Simulation summary

| Formula | Space group | Case | Functional | Surface energy σ [J/m²] |
|---|---|---|---|---|
| NiCu₂Al₃ | P3̄m1, no. 164 | (101̄0) surface plane, 14.3 Å film | GGA-PBEsol | 1.5 |